At the PBE level, Ge_Ga in GaAlPSb (space group P3m1) (1-in-9 replacement) shows a lattice constant a of 4.143 Å, a lattice constant c of 6.784 Å, a mean distance from the doped site to its 4 nearest neighbours of 2.586 Å and a change in volume per atom of 0.460 %.